A nanosheet of W2S2SeTe [Cm] (2 layers) was studied in N12-SX, where its calculated minimum direct band gap equals 1.336 eV.
Zr substituting for Sc in Sc2C [P-3m1] (1 in 18) was studied in r²SCAN, where its unit-cell edge length a equals 3.322 Å, its lattice parameter c equals 5.646 Å, its avg. dopant–NN distance (3 neighbors) equals 2.237 Å and its ΔV_atom/V_atom equals -0.268 %.